At the r²SCAN+rVV10//rev-vdW-DF2 level, the reaction Ti(N(CH3)2)3Cp(g) + Al(CH3)3(g) → TiAl(s) + 15/4 C2H4(g) + 3 HCN(g) + 7/2 CH4(g) (remark: this method missed its lab check, putting depositions too far uphill) shows an E_elec(products) − E_elec(reactants) of 6.81 eV, a reaction Gibbs energy at 200 °C with all gaseous species at partial pressures of 1 bar of 0.55 eV, a reaction Gibbs energy at 300 °C with all gaseous species at partial pressures of 1 bar of -0.63 eV and a reaction Gibbs energy at 400 °C with all gaseous species at partial pressures of 1 bar of -1.79 eV.